First-principles data

Crystal & Symmetry & Case & Method & Remark & Result \\
\hline
amorphous Ga-Zn oxide (Ga:Zn = 1:5) & - & O vacancy (charge +1; the missing O was bonded to 1 Ga and 2 Zn; nearest metals Ga at 1.7 Å, Zn at 1.9 Å, Zn at 2.0 Å, Ga at 3.1 Å and Zn at 3.2 Å) & LAK on r2SCAN geometries & not checked against measurements; a learned potential made the glass; this form is never the stable one in HSE06 & standard deviation of the complete electron paramagnetic resonance line shape from hyperfine coupling to indium, gallium and hydrogen nuclei 56.3 mT; square root of the second central moment of the full EPR spectrum due to In, Ga and H hyperfine interactions without the nucleus contributing most 0.5 mT; spin PR (fraction of the ~150-atom supercell) 0.061 \\
4H-SiC & - & substitutional silver impurity at the carbon site, 4H polytype, hexagonal (h) C site, charge +3, no free-carrier scattering, 1e20 defects/cm³, averaged over directions & r2SCAN + T-matrix and Boltzmann transport & this method missed its lab check on dopants that give free carriers & lattice thermal conductivity κL at 300 K in the mass-only approximation for defect scattering 164 W/mK \\
the reaction CH3Cl* → CH3* + Cl* on Ni-terminated δ-Ni2Si(100) (axes b < a < c) & - & - & harmonic transition-state theory on r2SCAN+rVV10//rev-vdW-DF2 & the same calculation in rev-vdW-DF2 missed its lab check on barriers & log10(kf/s⁻¹) at 200 °C 5.3; log10(kf/s⁻¹) at 300 °C 6.5; log10(kf/s⁻¹) at 400 °C 7.4; log10 of the reverse reaction rate per site in s⁻¹ at unit coverages and 300 °C -3.8; base-10 logarithm of the reactive sticking coefficient at 300 °C -1.1 \\
amorphous InGaZnO4 of low density (5.53 g/cm³) & - & Zn atom (neighbours O at 1.90, 1.99, 2.01 and 2.06 Å; nearest metal Ga at 2.73 Å; 2.07 Å from the defect) at an O vacancy (charge +2; the missing O was bonded to 1 In and 3 Zn; nearest metals Zn at 2.1 Å, In at 2.2 Å, Zn at 2.7 Å, Zn at 2.8 Å and Ga at 3.3 Å) & r2SCAN ΔSCF & not checked against measurements; a learned potential made the glass; without the cell's charged background, about 0.2 eV higher per unit of positive charge & Zn 2p binding energy relative to the average for zinc in the defect-free film 0.59 eV \\
CN on O-precovered Ru(0001) (9.8 O/nm²) & - & 1.02 nm² cell & rev-vdW-DF2 & this method missed its lab check on clean surfaces & formation energy (gas-phase references: CH4, NH3, H2) 2.80 eV; ΔΔE_ads vs. clean surface (positive = weaker binding) 1.11 eV \\
amorphous Si42C10O64 cell representing H-free SiOC with 9 at.% C & - & one N2 molecule, at one cell's lowest site, centred 3.26 Å from the nearest atom of the undisturbed glass, closest contact N to O 3.16 Å, at rest & r2SCAN+rVV10 & the glass is a bond-switching model; for the intact gas, which may also react with the glass & q_Bader(molecule) -0.01 e; molecular bond length d 1.112 Å; maximum atomic displacement of the glass 0.07 Å; host strain energy 0.00 eV \\
amorphous SiO2 with an OH coverage of 4.1 nm⁻² & - & etch step (*O)2Si(OH)2 + HF(g) → (*O)2SiF(OH) + H2O(g) (HF replacing OH, with a neighbouring group of the surface as the proton's relay), at a site where one Si atom starts bonded to O at 1.60, O at 1.63, O at 1.64, O at 1.64 Å, 1.45 nm² cell & rev-vdW-DF2//r2SCAN+rVV10 & r2SCAN+rVV10 missed its lab check on barriers; one patch of a glass that a learned potential made; one site of one small amorphous model; the surface is metastable, as it has a lower form & activation energy from the adsorbed state 0.87 eV; saddle-point energy relative to the separated reactants 0.13 eV; barrier for the reverse step, starting from the adsorbed products 0.33 eV \\
second intermediate in the aqueous cleavage of the B-O bond of B(OH)2-OSi(OH)3 (a cluster model of borosilicate glass) by acetic acid & - & 3 further explicit waters, etchant at 1 mol/L, associative path; at this point: adduct & B3LYP-D4/C-PCM & - & B–O distance to the leaving group 1.582 Å \\
a free-standing (010) film of 5 cation layers cut from non-polar orthorhombic (Pbcn) HfO2 & - & indexed on a 4.9 × 5.7 × 5.2 Å cell, bare & PBEsol on r2SCAN+rVV10 geometries & not checked against measurements & E_surf (mean of both faces) 1.42 J/m2; energy with respect to the bulk monoclinic (P21/c) phase 585.7 meV per cation; parent-crystal ΔE vs. bulk monoclinic (P21/c) 133.1 meV per cation; vacuum-level difference ΔE_vac between the two sides (absolute value) 0.01 eV \\
O-vacancy defect in a-In-Ga-Zn-O of metal composition In:Ga:Zn = 1:2:1 (atomic) & - & - & r²SCAN & a learned potential made the glass; not checked against measurements; the RPA puts such levels lower in energy & SD of the (+2/0) CTL over sites 0.36 eV; standard deviation of the (+2/0) charge transition level over sites, after any downhill hop in each charge state 0.36 eV; inter-site standard deviation of the ε(+2/0) transition level, same-site charge states 0.32 eV \\
polar orthorhombic (Pca21) HfO2 with Sc on 6.25% of the cation sites and Ta on 6.25% of the cation sites & - & stress-free, one quasi-random Hf28Sc2Ta2O64 cell, uniform polarization reversal with the polar and spacer layers swapping roles & r2SCAN+rVV10 & this method missed its lab check; real films switch at far lower fields & forward intrinsic coercive field (maximum-slope estimate from the switching path) 16.0 MV/cm; intrinsic coercive field from the maximum slope of the switching path, backward 15.6 MV/cm \\
bare W(110) & - & MoCl5 adsorbed on a full inhibitor layer of tris(dimethylamino)(methyl)silane (bound by SiMe(NMe2)3 → SiC5H15N2* + C2H6N*; 1.3 per nm²), less one molecule per cell,, 1.48 nm² cell & r2SCAN+rVV10 & not checked against measurements & adsorption energy for molecular (undissociated) adsorption, negative if favourable -6.91 eV \\
boron-doped wurtzite Ga0.75Sc0.25N (4.17% of cation sites) & - & stress-free, one quasi-random Ga34Sc12B2N48 cell, uniform polarization reversal through the layered hexagonal structure & r2SCAN+rVV10 & - & Psp (half the switching charge along c) 122.0 μC cm⁻²; average anion displacement during polarization switching, measured against the cations 1.187 Å; average dynamical charge per anion along the switching path -3.01 e \\
the reaction Al(CH3)BrCl* → Al(CH3)Br* + Cl* on Al-terminated Al3Ta(110) & - & - & harmonic transition-state theory on r2SCAN+rVV10//rev-vdW-DF2 & the same calculation in rev-vdW-DF2 missed its lab check on barriers; no saddle was found on the path & log10(kf/s⁻¹) at 200 °C 8.0; log10(kf/s⁻¹) at 300 °C 9.0; log10(kf/s⁻¹) at 400 °C 9.8; base-10 logarithm of the reactive sticking coefficient at 300 °C 0.0 \\
H2 adsorbed on Co(0001) & - & - & RPBE//rev-vdW-DF2 & the same calculation in rev-vdW-DF2 missed its lab check & adsorption energy ΔE_ads (exothermic negative) -0.02 eV \\
Mo & Im-3m, No. 229 & in tension along [211], other stresses relaxed & r²SCAN & not checked against measurements & engineering strain corresponding to the ideal tensile strength 20 % \\
bare RuAl(110) surface & - & In atom (bonded to 3 C, and to Al and 2 Ru of the surface) of intact adsorbed InMe3, coverage 1.00 per nm² & r2SCAN ΔSCF on r2SCAN+rVV10 geometries & its lab check passed, but had no case like this; its calibration, in a metal, may not carry over; at best metastable, as a reacted form is lower & In 3d5/2 binding energy (referenced to the Fermi level, calibrated to one measured line) 443.60 eV \\
Cu(111) with adsorbed CO2 & - & - & detailed balance with unit sticking on optB88-vdW//rev-vdW-DF2 & the same calculation in rev-vdW-DF2 missed its lab check on binding energies & log₁₀ of the desorption rate coefficient in s⁻¹ at 200 °C 12.1; log₁₀ of the desorption rate coefficient in s⁻¹ at 300 °C 12.3; log₁₀ of the desorption rate coefficient in s⁻¹ at 400 °C 12.4 \\
the reaction TaI5* + SiI3* → TaI4* + SiI4* on Si-terminated TaSi2(10-12) & - & - & RPBE//rev-vdW-DF2 & this method puts whole depositions too far uphill & ΔE of reaction with adsorbates at infinite separation 0.06 eV \\
Si & - & defect pair of substitutional boron and substitutional nitrogen, charge -1, spin 1/2, about C3v symmetry & HSE06 & sensitive to the k-mesh & total boron spin population 0.42 electrons; total nitrogen spin population 0.03 electrons; total silicon spin population 0.55 electrons \\
(107)[010] symmetric tilt grain boundary in C11b WSi2 & - & - & PBEsol with spin–orbit coupling + Landauer transport & the same calculation in r2SCAN missed its lab check on pure metals' clean boundaries; sensitive to the cell, as the crystal has few channels; may not be converged & specific resistance 9.26 fΩ m²; electron reflection coefficient R (mean) 59.8 %; Landauer conductance per unit area 0.06463 ×10¹⁵ S/m² \\
electron-impact ion-pair formation from gas-phase TaO2I giving TaOI⁺ and O⁻ & - & - & ωB97M-V//ωB97X-D3(BJ) & not checked against measurements & thermochemical reaction threshold ΔE(0 K) 13.21 eV \\
reaction intermediate of TaBr5 + AlH(CH3)2 → TaHBr4 + Al(CH3)2Br (ligand exchange, gas phase) & - & singlet, with both the old and the new bonds & ωB97X-D3(BJ) & - & Ta–Br distance (bond broken in the reaction) 2.68 Å; Ta-Br MBO (bond broken on reaction) 0.61; Al–H distance (bond broken in the reaction) 1.73 Å; Al-H MBO (bond broken on reaction) 0.34; distance between the Ta and H atoms that become bonded in the reaction 1.87 Å; MBO(Ta–H) for the bond formed during the reaction 0.55 \\
free pair of neutral phosphorus and cesium atoms & - & lowest electronic state found, head-on collision, by centre-of-mass energy & scalar-relativistic MP2 & not checked against measurements & turning-point distance for a collision energy of 1 eV 2.244 Å; turning-point distance for a collision energy of 3 eV 1.989 Å; turning-point distance for a collision energy of 10 eV 1.710 Å; turning-point distance for a collision energy of 30 eV 1.445 Å; turning-point distance for a collision energy of 100 eV 1.133 Å; turning-point distance for a collision energy of 300 eV 0.835 Å \\
vacancy-compensated Pb-doped Pca2₁ ZrO2, Pb on 6.25% of cation sites and vacancies on 3.12% of O sites & - & stress-free, one quasi-random Zr30Pb2O62 cell, single domain, axis 1 the long one and 3 along the polarization as counted from fluorite & r2SCAN+rVV10 & - & e33 (clamped-ion) 0.65 C/m²; e33 (internal-strain contribution) -2.10 C/m²; clamped-ion elastic stiffness constant c33 395 GPa \\
clean Si(001)-2×1, strained by −1.5% in its plane & - & reaction N (adatom) + Si (top layer) → N (top layer) + Si (adatom) (an adatom's exchange into the top layer), 2.29 nm² cell & HSE06-D3(BJ)//r2SCAN+rVV10 & not checked against measurements & reaction energy ΔE 0.58 eV; energy of reaction to the product, lowest-energy site found 0.38 eV \\
antipolar orthorhombic Pbca ZrO2 & - & clamped to the polar phase's (001) plane at +3% biaxial strain, in its own lowest orientation & HSE06 on r2SCAN+rVV10 geometries & not checked against measurements & highest occupied electronic level measured from that of the polar Pca2_1 film, with energies lined up at the anions -0.11 eV; lowest unoccupied level relative to that of the polar Pca21 film, aligned at the anions -0.42 eV \\
InCuPt2 & P4/mmm, No. 123 & r2SCAN structure & LAK & - & ρλ along the a axis at constant λ 17.7 ×10⁻¹⁶ Ω m²; (ρ₀λ)_c, constant mean free path 11.2 ×10⁻¹⁶ Ω m²; product of bulk resistivity and electron mean free path ρ0λ (constant λ, conductivity averaged over directions) 14.8 ×10⁻¹⁶ Ω m² \\
bare Ru(0001) versus 4H-SiC(0001), with one OH on each top Si atom & - & initial uptake of tricarbonyl(trimethylenemethane)ruthenium after the inhibitor aniline (100 Pa; a full layer wherever it stays), precursor at 10 Pa & transition-state theory on rev-vdW-DF2//r2SCAN+rVV10 (no better than guessing on published processes) & this method missed its lab check on sticking probabilities; first steps on ideal surfaces, not a film's selectivity; this approach missed its lab check on selectivity; uptake on Ru(0001) may be too high; uptake on hydroxylated SiC may be too high & orders of magnitude in uptake-rate ratio, Ru(0001) over hydroxylated SiC, at 150 °C 22.6; orders of magnitude in uptake-rate ratio, Ru(0001) over hydroxylated SiC, at 250 °C 19.0; orders of magnitude in uptake-rate ratio, Ru(0001) over hydroxylated SiC, at 350 °C 16.5 \\
amorphous SiOCN with 11 at.% H (Si40O40N18C10H14 model) & - & reaction Si-O + H2 → Si-H + H-O of one molecule with one Si-O bond, at one 1.67 Å bond picked for a low transition state, with the attacked Si bonded to 3 O and 1 C, and the leaving O to 2 Si at an angle of 158° to the bond & r2SCAN+rVV10 & this method missed its lab check on reaction energies; the glass is a bond-switching model & Gibbs free energy of reaction at 25 °C with each gas at 1 bar 1.52 eV; Gibbs free energy of reaction at 400 °C with each gas at 1 bar 2.00 eV; Gibbs free energy of reaction at 900 °C with each gas at 1 bar 2.66 eV \\
amorphous In-Ga-Zn-O (In:Ga:Zn = 10:1:1) & - & O atom (neighbours Ga at 1.87 Å (which has 4 O), In at 2.11 Å (4 O), In at 2.15 Å (5 O); 2.5 Å from the defect) at an O vacancy (charge 0; the missing O was bonded to 3 In; nearest metals In at 1.8 Å, In at 2.3 Å, In at 2.3 Å, In at 3.1 Å and In at 3.6 Å) & LAK with a full core hole on r2SCAN geometries & such values missed their lab check; a learned potential made the glass; it may ionize in a larger cell & ΔE_onset (O K-edge XAS, relative to the same atom without the defect) -0.52 eV; shift of the intensity-weighted mean energy of the O K-edge absorption vs. the same atom with the defect absent -0.08 eV \\
TaN & Fm-3m & in shear on (001) along [110], other stresses relaxed & r²SCAN & in r2SCAN the structure is unstable, or nearly so, even before it's strained & shear-induced dilatation at 16.6% shear strain 0.4 %; shear-induced dilatation at 17.5% shear strain 0.4 %; shear-induced dilatation at 21% shear strain 0.5 %; shear-induced dilatation at 24.5% shear strain 0.6 %; shear-induced dilatation at 28% shear strain 0.7 %; shear-induced dilatation at 31.5% shear strain 0.8 % \\